Formula & Space group & Method & ΔH$_f$ [eV atom⁻¹] \\
\hline
CoNiIr$_2$ & No. 119 & r2SCAN & 0.02 \\